crystal, space group, case, theory, result
ReAlSi, "I4mm, no. 107", -, HSE, calculated E_g (direct) 1.40 eV; bandgap calculated with spin–orbit coupling (SOC) 0.63 eV
Zn8Ta7O24(NSO3), "Pm, no. 6", -, r²SCANh, enthalpy of formation -2.31 eV atom⁻¹
Ca15Ru(O2)16, I4/mmm, -, r²SCAN, calculated energy band gap 1.21 eV
Y4O4NI, "P-3m1, no. 164", (0001) surface plane, r²SCAN+rVV10, specific surface energy 0.39 J/m2
KNaBaO2, "P21/m, no. 11", -, r²SCAN+rVV10, calculated energy band gap 3.14 eV
Na3Nb2O4, P-3m1, -, r²SCAN+rVV10, enthalpy of formation -2.17 eV atom⁻¹
HfZrSi2O8, "I-4m2, no. 119", -, r²SCAN, crystallographic density D_x 5.78 g cm⁻³; decomposition energy ΔE_d (compound minus competing phases) 0 meV/atom; E_coh 7.11 eV atom⁻¹
MgCdAlSi2N5, "I-42d, no. 122", -, HSE, calculated E_g (direct) 4.36 eV; bandgap calculated with spin–orbit coupling (SOC) 3.93 eV; crystallographic density D_x 4.40 g cm⁻³; decomposition energy ΔE_d (compound minus competing phases) 91 meV/atom